Simulation summary

| formula | space group | method | remark | theoretical band gap [eV] | measured |
|---|---|---|---|---|---|
| rock-salt ThS | - | DFT-r2SCAN | - | 0.00 | band gap = 0 eV (a metal, no gap) |
| double perovskite La₂MgTiO₆ | - | DFT-r2SCAN | - | 3.68 | - |
| monoclinic NaSb₃F₁₀ | Cm, #8 | DFT-HSE06 | - | 5.56 | NaSb3F10 (phase not stated): band gap = 5.0 eV (approximate) |
| orthorhombic La₂InS₄Cl | Pbam, #55 | DFT-HSE06 | - | 2.08 | - |
| hexagonal Dy₃CuSiSe₇ | P6₃, #173 | r2SCANh | 4f levels left out | 2.45 | - |
| LuAuO2 | P63/mmc | DFT-PBE | - | 2.31 | - |
| monoclinic Y₂CrVO₆ | P2₁/c, #14 | DFT-PBE | - | 0.18 | - |
| InReO4F2 | P1 | DFT-HSE06 | - | 4.29 | - |
| orthorhombic Ce₃ThO₈ | Cmmm, #65 | DFT-r2SCAN | - | 2.10 | - |
| monoclinic CsCrCl₃ | C2/c, #15 | DFT-HSE06 | - | 3.24 | - |
| tetragonal YMoO₄ | I4₁/a, #88 | r2SCANh | - | 1.31 | - |
| tetragonal KNbO₃ | P4mm, #99 | DFT-HSE06 | - | 2.91 | - |
| orthorhombic LiCl·H₂O | Cmcm, #63 | DFT-HSE06 | - | 7.04 | - |
| KReO4 | I41/amd | DD-r2SCANH with spin-orbit coupling | - | 8.22 | - |
| cubic Rb₃SbSe₄ | I-43m, #217 | DFT-HSE06 | - | 2.57 | - |
| orthorhombic HfTa₂Os₂B₂ | Cmmm, #65 | DFT-r2SCAN | - | 0.00 | - |